First-principles data

formula & space group & theory & result \\
\hline
K₂ClI & P4/mmm, tetragonal & r2SCAN meta-GGA & mean atomic volume 38.7 Å³ per atom \\
TaNbN₂ (tantalum niobium nitride) & P6̄m2, hexagonal & GGA-PBEsol & C13 187.3 GPa; C33 674.0 GPa; C44 221.0 GPa \\
tetragonal LaC2 & I4/mmm & DFT-LDA & near-Fermi-level density of states (DOS, window half-width ≈ 0.2 eV) 0.311 states/eV per atom; mean Fermi speed 8.311 10⁵ m/s \\
Li₂CdSiGe₂ & R3m, rhombohedral & PBEsol+D3(BJ) & near-Fermi-level density of states (DOS, window half-width ≈ 0.2 eV) 0.241 states/eV per atom \\